DFT results

a-SiO2 with an OH site density of 4.1 sites/nm², reaction [C7H18NO2Si]* + Ru(tmm)(CO)3 → [C7H18NO2Si]Ru(tmm)(CO)2* + CO (Ru(tmm)(CO)3 = tricarbonyl(trimethylenemethane)ruthenium) at a full inhibitor layer of (3-aminopropyl)triethoxysilane (bound by APTES + H* → SiC7H18NO2* + C2H6O; 1.4 per nm²), 1.45 nm² cell, gas at 10 Pa / transition-state theory on ωB97M-V//r2SCAN+rVV10 (remark: not checked against measurements; an unconfirmed saddle; one patch of a glass that a learned potential made; other bonds change too; the slab has a lower form; with estimated vibrations) / activation energy for reaction out of the adsorbed state from the Arrhenius equation at 250 °C 1.66 eV / lg(k/s⁻¹) for the reaction starting from the adsorbed state, 250 °C -4.0 / log10 of the reverse rate constant in s⁻¹ at 250 °C 2.9 / log10 γ (γ = reaction probability per collision) at 250 °C -16.3
amorphous Si3N4 with 4.3 NH2 and 4.3 NH per nm², reaction N-H* + WOCl4 → N-WOCl3* + HCl, 1.16 nm² cell, gas at 10 Pa / transition-state theory on optB88-vdW//r2SCAN+rVV10 (remark: r2SCAN+rVV10 missed its lab check on sticking probabilities; includes a surface proton's move; its edge-sharing tetrahedra may be unusually reactive; one patch of a glass that a learned potential made; the saddle may be that of another motion; the slab has a lower form) / activation energy for reaction out of the adsorbed state from the Arrhenius equation at 250 °C 1.22 eV / lg(k/s⁻¹) for the reaction starting from the adsorbed state, 250 °C 3.9